## Hf₄ON (space group P2₁/c)
r2SCAN meta-GGA results
elastic shear modulus: 117 GPa
tensile modulus: 291 GPa

## SrZrGeO₅ (space group C2/c)
r2SCAN+rVV10 results
elastic shear modulus: 38 GPa
tensile modulus: 102 GPa

## BaPtI₆ (space group C2/c)
r2SCAN meta-GGA results
elastic shear modulus: 6 GPa
tensile modulus: 16 GPa

## Ga₈SbAs₇ (space group F4̄3m)
r2SCAN+rVV10 results
elastic shear modulus: 45.4 GPa
tensile modulus: 112 GPa